crystal, symmetry, case, functional, result
C5H5BO4, No. 14, -1.2% biaxial strain in the (001) plane, HSE06+D3(BJ), "calculated direct gap Eg,dir 3.681 eV; hole effective mass mh* harmonically averaged over directions 2.445 mₑ"
Pb6CdS7, No. 139, -, WC, "calculated direct gap Eg,dir 0.660 eV"
ZnNbVO6, No. 8, "+2% uniaxial strain along [100], other dimensions held", HSE06, "calculated direct gap Eg,dir 4.084 eV; elastic strain energy 2.422 meV atom⁻¹; longitudinal stress in uniaxial tension (+) or compression (−) 3.341 GPa"
Bi4As2Se3, No. 164, -0.75% uniaxial strain along [1-100], HSE06+D3, "calculated direct gap Eg,dir 0.753 eV; elastic strain energy 0.535 meV atom⁻¹; longitudinal stress in uniaxial tension (+) or compression (−) -0.636 GPa"
Cs2Rb2HgSb2, R-3m, -1% biaxial strain in the (0001) plane, HSE06, "calculated direct gap Eg,dir 1.443 eV; hole effective mass mh* harmonically averaged over directions 1.189 mₑ; elastic strain energy 0.732 meV atom⁻¹; average in-plane stress (tensile positive) -0.224 GPa"
C4H4N8, No. 14, at 4 GPa, HSE06+D3(BJ), "calculated direct gap Eg,dir 3.200 eV"
Cd3Be5Se4Te4, No. 160, -, HSE06, "calculated direct gap Eg,dir 1.136 eV"
C4O6, No. 14, -, PBEsol, "calculated direct gap Eg,dir 3.517 eV"